First-principles data

## monoclinic Ni3Sn2Bi2 [Cm, monoclinic], under 3 GPa
DFT-PBE results
volume: 19.5 Å³ per atom

## tetragonal V2N [I4_1/amd, tetragonal]
PBE+rVV10L results
calculated VBM–CBM gap: 0.00 eV

## cubic AlV2O4, initial structure: Imma
WC results
remark: not the ground state
magnetic moment: 0.57 μ_B/atom

## 2H-WSe2, uniaxial [0001] strain of -4.5%, laterally clamped
PBE+D3(BJ) results
avg. NN distance rNN: 2.528 Å
shortest bond length from W to its first coordination sphere: 2.528 Å
maximum distance from W to its first-shell neighbors: 2.528 Å